DFT results

rhombohedral AlScO$_{3}$ in R3c, at p = 5 GPa by PBE → computed E$_{g}$^dir 4.818 eV
tetragonal ZrHfN$_{2}$ in P4/mmm by PBE → formation energy from the elements -1.75 eV atom⁻¹
PbSiC2 in P63mc by PBE (remark: without LO-TO splitting) → highest Γ-point phonon frequency 873 cm^-1
chalcopyrite AlAgTe$_{2}$, biaxially strained by +1.5% in the (001) plane by PBE → m$_{e}$* 0.10 m_0
orthorhombic Ni$_{5}$Pt$_{3}$CoFe$_{3}$ in Pmm2 by PBE → density of states within about 0.4 eV of the Fermi energy 0.801 states/eV per atom, spin polarisation of the electronic states near the Fermi level -51.23 %, maximum local spin moment 3.031 μB
HfSe$_{2}$, nanosheet by PBE (remark: without LO-TO splitting) → highest Γ-point phonon frequency 221 cm^-1
tetragonal Cd$_{2}$MnS$_{3}$ in I$\bar{4}$m2 by MACE-MPA-0 (machine-learned potential) → G$_{H}$ 13.56 GPa, isotropic Young's modulus in the Voigt–Reuss–Hill (VRH) scheme 37.43 GPa, highest Gamma-point phonon wavenumber of the calculated cell 282.4 cm^-1, ν (Hill average) 0.380, longitudinal wave speed c$_{L}$ in a polycrystal 4.080 km/s, speed of sound (shear waves, polycrystal) 1.796 km/s
tetragonal Mn$_{2}$Ti$_{2}$Fe$_{4}$Ge$_{7}$ in I4/mmm by PBE → total magnetic moment per atom 0.79 μ_B/atom
trigonal MoSiC$_{2}$ in P3m1 by LDA → Fermi velocity averaged over the Fermi surface 3.650 10⁵ m/s
orthorhombic GaAlAsBi in Pmm2, uniaxially strained by +2% along [001] by PET-OMAD-S (machine-learned potential) → energy relative to the unstrained structure 1.413 meV atom⁻¹, longitudinal stress in uniaxial tension (+) or compression (−) 0.881 GPa
trigonal MoWSe$_{2}$Te$_{2}$ in P3m1, biaxially strained by -1.5% in the (0001) plane by PBE+rVV10L → hole effective mass (harmonic mean over directions) 1.202 m_0
trigonal Mo$_{3}$Zr$_{3}$C$_{2}$N$_{4}$ in P$\bar{3}$m1 by r²SCAN+D3(BJ)-ATM → formation energy from the elements -0.52 eV atom⁻¹
rhombohedral Nb$_{3}$Hf$_{2}$C$_{5}$ in R$\bar{3}$m by MACE-MPA-0 (machine-learned potential) (remark: without LO-TO splitting) → highest Γ-point phonon frequency 659 cm^-1
trigonal YLa in P3m1, +1.5% shear, axes [1$\bar{1}$00] and [11$\bar{2}$0] by r2SCAN → avg. NN distance r$_{NN}$ 3.606 angstrom, shortest center-to-vertex distance in the Y coordination polyhedron 3.559 angstrom, longest center-to-vertex distance in the Y coordination polyhedron 3.722 angstrom
trigonal NbSiCSn in P3m1 by MACE-MPA-0 (machine-learned potential) (remark: without LO-TO splitting) → highest Γ-point phonon frequency 738 cm^-1
monoclinic NbTaSc$_{2}$O$_{8}$ in P2, +6.75% shear, axes [010] and [100] by LDA (remark: doubtful) → hole effective mass (harmonic mean over directions) 3.299 m_0